DFT results

PBE0-D3(BJ)/SMD//B3LYP-D4 run on reaction in water of the HF2⁻ anion with the silicon nitride model compound SiF3-N(SiH3)2 to break the Si–N bond, explicit solvation by 2 further H2O, 1 mol dm⁻³ etchant, by an associative mechanism (remark: this method missed its lab check) finished: Gibbs energy of the reactant complex relative to the separated reactants (25 °C) = 27.0 kJ/mol, Gibbs energy of the first transition state relative to the separated reactants (Si-F forms and H transfer, 25 °C) = 30.3 kJ/mol, Gibbs energy of the first intermediate relative to the separated reactants (adduct, 25 °C) = -16.1 kJ/mol, Gibbs energy of the second transition state relative to the separated reactants (Si-F forms and H transfer, 25 °C) = 15.1 kJ/mol, Gibbs energy of the second intermediate relative to the separated reactants (adduct, 25 °C) = 11.8 kJ/mol, Gibbs energy of the third transition state relative to the separated reactants (2 H transfers, 25 °C) = 28.4 kJ/mol